1. second transition state in the aqueous cleavage of the Si-O bond of Si(CH3)(OH)2-OSiH3 (a cluster model of a low-k organosilicate) by water (helped by F⁻), 3 further explicit waters, etchant at 1 mol/L, associative path; at this point: Si-O breaks and H transfer: ωB97M-V/SMD//B3LYP-D4 Wiberg bond index of the Si–O bond to the leaving group 0.33, partial charge on the leaving oxygen from intrinsic atomic orbital analysis -0.94 e
2. rearranged form of bare monoclinic ZrO2(001), after replacing 2.8 O per nm² by 2 F each, removal of one surface atom as ZrF4(g), 1.07 nm² cell: rev-vdW-DF2//r2SCAN+rVV10 (remark: not checked against measurements; an upper bound) energy required for removal at the least strongly held site found, any ligands being taken from the surface 5.58 eV
3. amorphous GaZnO_x (Ga/Zn = 1/5), Ga atom (bonded to 4 O at 1.81 to 1.87 Å) (the highest in coupling of 3 such), pristine structure from quench run 6: HSE06 on r2SCAN geometries (remark: such values missed their lab check; a learned potential made the glass) NQCC C_Q for Ga-71 17.9 MHz
4. an extra Ta atom in hydrogenated amorphous silicon carbonitride (SiCN:H) with 39% H, Fermi level at mid-gap: r2SCAN (remark: not checked against measurements; the glass is a bond-switching model; no lower charge was tried) q of the most stable charge state 0.00 e
5. substitutional H at the Co site 1.9 Å below the Co/Si-terminated CoSi2(110) surface, H relaxed to one side of the vacancy, including the energy of vacancy formation: rev-vdW-DF2 (remark: this method missed its lab check on pure metals) energy to substitute H for Co, with H from ½ H2(g) and Co returned to ferromagnetic Co(s) 2.29 eV, E_seg (vs. equivalent site 3.8 Å deep, negative when this site is preferred) -0.10 eV
6. silicon (100) surface (2×1) whose dimers each carry one hydrogen atom and one NH2 group, with all the groups on the same side of the row, surface N atom (bonded to H and Si, and to C of the adsorbate; level with the adsorbate-free surface's top heavy atom) beside reacted CF2 (turned into CHF2 (with H from the slab, on N)), surface coverage 0.85 nm⁻²: PBEsol ΔSCF on r2SCAN+rVV10 geometries (remark: other products may be lower) N 1s BE (vs. E_vac of the adsorbate-free surface, one-point calibration to experiment) 403.20 eV
7. a single Bi adatom at a B step (with a triangular microfacet) of Au(111): RPBE total-energy difference, adatom at the base of the step minus adatom on the terrace -0.369 eV
8. a free-standing (001) film of 6 cation layers cut from monoclinic (P21/c) ZrO2, 2×1 cell, bare, doped with 1 Hf for Zr per 54 Å² cell, dopants in the outermost cation layer: r2SCAN+rVV10 (remark: not checked against measurements; the k-mesh can miss a band edge) ionization energy (IE) on the side nearer the dopant atoms 8.14 eV, ionization energy (IE) on the side opposite the dopants 8.10 eV, depth of the conduction band minimum below the vacuum level of the face near the dopants 3.88 eV, electron affinity (EA) at the face farther from the dopants 3.84 eV, calculated Eg (counting any surface states) 4.26 eV
9. a-InGaZnO4 (6.9 OH/nm²), band of the bend of OH bonded to In and Zn (the lower in wavenumber of 2 such; one mode per cell) at the reacting site before the step O-H* + O-SiH2(NHtBu)* → (O)2SiH2* + tBuNH2 (earlier: SiH2(NHtBu)2 binds at O-H and loses NHtBu as tBuNH2), A_cell = 1.2 nm²: rev-vdW-DF2 (remark: such values missed their lab check in r2SCAN+rVV10; one small patch, and a learned potential made the glass; less sure, as it couples to atoms that were held) harmonic frequency 653 1/cm
10. reaction N2H4* → 2 NH2* on Ru(10-15) precovered with 1.2 dmbd per nm², 1.69 nm² cell, dmbd: 2,3-dimethylbutadiene: optB88-vdW//rev-vdW-DF2 (remark: the same calculation in rev-vdW-DF2 missed its lab check on clean surfaces' barriers; any barrier to entering the layer is left out) ETS relative to the gas-phase reactant -1.46 eV
11. gaseous GaMe3(AsH3), name: (arsine)trimethylgallium: binary-encounter-Bethe (BEB) theory on G0W0 levels//ωB97X-D3(BJ) (remark: not checked against measurements) k_ion (Maxwellian electrons, kBT = 2 eV) 5.6e-16 m³/s, k_ion (Maxwellian electrons, kBT = 3 eV) 4.4e-15 m³/s, k_ion (Maxwellian electrons, kBT = 5 eV) 2.8e-14 m³/s, k_ion (Maxwellian electrons, kBT = 10 eV) 1.4e-13 m³/s
12. hydroxylated w-ZnO(10-10) (3.0 terminal OH, 3.0 bridging OH and 3.0 H2O per nm²), reaction O-H* + Hf(NMe2)4 → O-Hf(NMe2)3* + HNMe2 (first ligand exchange), lateral cell area of 1.34 nm²: r2SCAN+rVV10 (remark: not checked against measurements) pre-reaction adsorption energy, negative when bound -1.64 eV, energy of reaction between isolated reactants and isolated products -1.68 eV, reaction energy at the most stable site found, from separated reactants to separated products -1.74 eV, pre-desorption reaction energy, from separated reactants to adsorbed products -1.77 eV
13. WSe2 (6 layers) in stacking configuration AbA→BcB→CaC→AbA→CaC→BcB, stacking order: bottom → top, anions: uppercase: rev-vdW-DF2 (remark: not checked against measurements; sensitive to the choice of valence shells) layer-layer binding energy per vdW interface 22.50 meV/Å^2
14. Si2N2O in Cmc2_1, #36, vanadium on the Si site, charge -2, spin 3/2, about C1 symmetry, nucleus: N with 2 Si at 1.65 Å and 1 V at 2.05 Å, 2.05 Å from the atom with the most spin: HSE06 p-projected spin magnetization within the atom's PAW sphere 0.003 electrons
15. orthorhombic Sb2Se3 in Pnma, interstitial As: DD-RSH-CAM d_min(As–Se), q = +3 2.33 Å, d_min(As–Se), q = +1 2.38 Å, d_min(As–Se), q = -1 2.32 Å, d_min(As–Se), q = -3 2.47 Å
16. Al dopant at the coincidence-matched Ru(0001)–Ti(0001) heterointerface, 1 solute per 1.01 nm², 16:13 surface unit cell match, twist angle 13.9°, Ti strain 2.2% and 2.2%: r2SCAN (remark: not checked against measurements; an idealized interface, with no sites tried inside the Ti; the conductor would break within itself first) free-surface segregation energy E_seg (substitutional site in bulk Ru → Ti fracture surface, negative if bound) 0.77 eV
17. amorphous In-Ga-Zn oxide (In:Ga:Zn = 10:1:1), O atom (bonded to 4 In; 3.24 Å from the defect) at an O vacancy (charge 0; the missing O was bonded to 4 In; nearest metals In at 1.7 Å, In at 2.0 Å, In at 2.5 Å, In at 2.9 Å and Zn at 3.7 Å): HSE06 on r2SCAN geometries (remark: such values missed their lab check; a learned potential made the glass) C_Q(¹⁷O) 2.54 MHz
18. AlNi in Pm-3m, #221, randomly distributed substitutional Sb on Al sites, mean over directions with stationary atoms, defect-to-lattice-site ratio 11.8:100, or 24% of the aluminum positions: PBEsol + Kubo-Greenwood (remark: a cell changed shape, which a film might not allow) residual electrical resistivity 33.3 μΩ-cm, ratio of residual resistivity ρ0 to defect content 2.8 μΩ cm per % of sites
19. wurtzite AlN in P6_3mc, #186, Si–vacancy defect pair (Si_Al–V_Al), total spin moment of 2 μB in the 0 charge state and 1 μB in the -1 charge state: DD-r2SCAN (remark: such barriers missed their lab check, and real ones can be far lower) activation barrier for capture of a hole at charge -1, Marcus model 0.94 eV
20. W in Pm-3n, #223, diffusion of interstitial Cl, Cl2 pressure of 1 bar, dilute limit assumed, compound phases excluded: r2SCAN+rVV10 + harmonic transition-state theory on rescaled r2SCAN geometries and vibrations (remark: not checked against measurements) base-10 logarithm of the permeability in atoms per meter per second at 100 °C -80.6, base-10 logarithm of the permeability in atoms per meter per second at 400 °C -36.8, base-10 logarithm of the permeability in atoms per meter per second at 800 °C -16.4
21. Ni substituting for Al at the coincidence interface of RuAl(110) with Ti-terminated TiN(111), substituting for Al 1.3 Å from the interface plane, one solute atom per 1.64 nm², matched at 13:21 surface cells, rotated by 11.3°, TiN strained by 1.7% and -1.2%: r2SCAN (remark: not checked against measurements; an idealized interface, with no sites tried inside the TiN) energy of the segregated solute minus that of the solute on a substitutional site in bulk RuAl -0.31 eV
22. Cl-covered Ge(001)-2×1, reaction GeCl2(g) + Cl* → GeCl3* (insertion in a surface bond) at a surface Sn atom next to Ge, 2.56 nm² cell: transition-state theory on rev-vdW-DF2//r2SCAN+rVV10 (remark: not checked against measurements) common logarithm of the barrier-crossing frequency per free site, in s⁻¹, from the gas at 1 Torr and 300 °C -0.2, common logarithm of the barrier-crossing frequency per free site, in s⁻¹, from the gas at 1 Torr and 400 °C 0.0, common logarithm of the barrier-crossing frequency per free site, in s⁻¹, from the gas at 1 Torr and 500 °C 0.1, log10 of the rate constant in s⁻¹ from the adsorbed state at 300 °C 8.8, log10 of the rate constant in s⁻¹ from the adsorbed state at 400 °C 9.3, log10 of the rate constant in s⁻¹ from the adsorbed state at 500 °C 9.7
23. amorphous In-Zn oxide (In:Zn = 1:1), O atom (bonded to 3 In and 1 Zn; 2.44 Å from the defect) at an O vacancy with one H 2.3 Å away (charge -1; as H on metal; the missing O was bonded to 1 In and 3 Zn; the metals nearest to the vacant site are In at 1.5 Å, Zn at 1.7 Å, Zn at 1.9 Å, Zn at 2.4 Å and Zn at 3.4 Å): r2SCAN (remark: not checked against measurements; a learned potential made the glass; it may ionize in a larger cell; metals trap two of the electrons, and in HSE06 such forms are almost never as stable as charge +1; without the cell's charged background, about 0.2 eV higher per unit of positive charge; with the core hole its sign may differ) initial-state chemical shift of the O 1s binding energy from its mean in the defect-free film 0.45 eV, initial-state O 1s core-level binding energy shift relative to the same atom in the defect-free structure 0.10 eV
24. ZB GaAs, Cl on the As site, total spin moment of 0 μB in the +2 charge state and 1 μB in the +1 charge state: r2SCAN (remark: one charge is never the lowest (negative U); one charge would lose its carrier to a band; from an extrapolated curve; such values missed their lab check) energy released on relaxing charge state +1 from the equilibrium geometry of charge state +2 to its own 0.14 eV, Huang-Rhys parameter for charge state +1, from the relaxed geometry of charge state +2 12